Computed values

Calculations on a surface Ru atom (bonded to 6 Al and 4 Ru, and to N of the adsorbate; 0.2 Å above the adsorbate-free surface's top heavy atom) beside reacted SiMe3(NHSiMe3) (split into C5H16NSi2 (on Ru) and CH3 (on Ru)) on bare RuAl (110) substrate (coverage 1.00 per nm²) with r2SCAN ΔSCF on r2SCAN+rVV10 geometries (remark: its lab check passed, but had no case like this; other products may be lower) yield an E_B(Ru 3d5/2) − E_B(substrate Ru 3d5/2) of 0.25 eV, an initial-state contribution to the Ru 3d5/2 core-level shift relative to the substrate peak of 0.32 eV and a Ru 3d5/2 core-level shift from the substrate line (final-state part only) of -0.07 eV.